DFT results

At the DFT (r2SCAN) level, an O atom (neighbours Ga at 1.86 Å (which has 3 O), Ga at 1.88 Å (4 O), In at 2.24 Å (6 O); 3.08 Å from the defect) at an O vacancy (charge +1; the missing O was bonded to 1 Ga and 2 Zn; nearest metals Ga at 1.9 Å, Zn at 2.3 Å, Zn at 2.3 Å, Zn at 3.1 Å and In at 3.7 Å) in underdense amorphous InGaZnO₄ of density 5.24 g/cm³ (remark: a learned potential made the glass; this form is never the stable one in HSE06) shows a Ns↑ − Ns↓ in the atom's PAW sphere of 0.009 electrons and a p component of the local spin magnetization in the PAW sphere of 0.042 electrons.